Hg₂Mg₂Se₃Te (P4̄m2), (100)-plane biaxial strain: -0.8%; DFT (r2SCAN); lowest zone-centre optic mode frequency (negative when imaginary): 11.11 cm⁻¹
CoPdPt₂N (cobalt palladium platinum nitride) (P4/mmm); OFR2; magnetic moment: 0.37 μB/atom